Computed values

| Crystal | Space group | Case | Functional | Change in cell volume [%] |
|---|---|---|---|---|
| stannite-type SnZnAg2S4 | - | pressure: 3 GPa | DFT-HSE06 | -4.517 |
| ZnWN2 | P63mc | at 20 GPa | DFT-r2SCAN | -6.225 |
| Pt3Sn2S5Se5 | P3m1, No. 156 | pressure: 4 GPa | r2SCAN+D3(BJ) | -9.154 |
| HgPbCdMgSe4 | I-4, No. 82 | pressure: 4.5 GPa | DFT-HSE06 | -8.040 |
| Ti3Nb4N7 | R-3m | at 1.5 GPa | DFT-r2SCAN | -0.480 |
| CuNi4Pt3 | I4/mmm, No. 139 | pressure: 10 GPa | DFT-PBEsol | -3.907 |
| C4H6N4O4 | R-3 | at 6 GPa | r2SCAN+D3(BJ) | -15.55 |
| Pb3ZrTi2O9 | P4/mmm | at 3 GPa | DFT-r2SCAN | -1.590 |
| Ru2Mo3V4 | P-3m1, No. 164 | pressure: 2 GPa | DFT-r2SCAN | -0.756 |
| Al6NP4As | P3m1, No. 156 | pressure: 6 GPa | DFT-HSE06 | -5.495 |
| Ga2Ni4GdLa | P-6m2, No. 187 | pressure: 8 GPa | DFT-PBEsol | -7.414 |
| WTi2Si2C5 | R3m | at 10 GPa | DFT-r2SCAN | -4.426 |
| C7H5IO2 | P21 | at 4.5 GPa | r2SCAN+D3(BJ) | -17.14 |
| CuGaSi2O6 | R3 | at 10 GPa | DFT-HSE06 | -4.059 |
| HfZrTaS6 | P3m1 | at 2 GPa | r2SCAN+D3(BJ) | -4.651 |
| Sn4Ru6Pd | P3m1, No. 156 | pressure: 6 GPa | DFT-PBEsol | -2.861 |
| GaIn5N3As3 | P3m1, No. 156 | pressure: 5 GPa | DFT-r2SCAN | -4.269 |
| Pd2Si | P63/mmc | at 15 GPa | DFT-r2SCAN | -6.757 |
| Ni7Ge2Si2 | P3m1, No. 156 | pressure: 3 GPa | DFT-r2SCAN | -1.532 |
| AlIn6P3As4 | R3m, No. 160 | pressure: 3 GPa | DFT-r2SCAN | -3.509 |
| S | I4/mmm, No. 139 | pressure: 2 GPa | r2SCAN+D3(BJ) | -6.314 |
| C4H8I4Sn | P-421c, No. 114 | pressure: 4.5 GPa | r2SCAN+D3(BJ) | -18.45 |
| NbTaSr2N2O4 | P4cc, No. 103 | pressure: 7.5 GPa | DFT-HSE06 | -4.834 |
| PtZrTiS6 | P3m1, No. 156 | pressure: 2 GPa | r2SCAN+D3(BJ) | -4.599 |
| AuNiAg2 | P4/mmm, No. 123 | pressure: 6 GPa | DFT-r2SCAN | -3.874 |
| Al3Ag3Co2 | P4/mmm, No. 123 | pressure: 7.5 GPa | DFT-PBEsol | -4.793 |
| AlFeSc2C | P4/mmm, No. 123 | pressure: 3 GPa | DFT-r2SCAN | -2.168 |
| NbTi3C2N2 | R-3m, No. 166 | pressure: 12 GPa | DFT-r2SCAN | -3.788 |
| HfLi2F6 | P-31m, No. 162 | pressure: 3 GPa | DFT-r2SCAN | -3.963 |
| BiPOS2 | P4/nmm, No. 129 | pressure: 2 GPa | r2SCAN+D3(BJ) | -2.816 |
| SnGe12Si | R3m, No. 160 | pressure: 6 GPa | DFT-r2SCAN | -7.066 |
| Zr3S4Te2 | P3m1, No. 156 | pressure: 1.5 GPa | r2SCAN+D3(BJ) | -4.206 |